At the rSCAN level, Zn$_{3}$SiGe$_{2}$C$_{3}$S$_{3}$ [P31c] (remark: doubtful: it includes the strain energy of another functional's geometry) shows a ΔE relative to the P31m ordered structure (67% unlike pairs) of 2.553 meV per atom. According to rSCAN, Ag3AlGa2S6 [P31m] (P31m order with 33% unlike pairs) (remark: doubtful: it includes the strain energy of another functional's geometry) has a ΔE relative to the P31m ordered structure (67% unlike pairs) of -0.310 meV per atom.